DFT results

We ran HSE06 ΔSCF on r2SCAN geometries on an O-on-F substitution adjacent to an O-on-F substitution (OF–OF) in α-calcium fluoride (charge 0, atom: Ca with 2 O at 2.25 to 2.26 Å and 6 F at 2.30 to 2.38 Å, 2.3 Å from the defect) (remark: such values missed their lab check, which had only other elements) and found that its Ca 2p core-level binding energy shift from the defect-free crystal is -0.97 eV.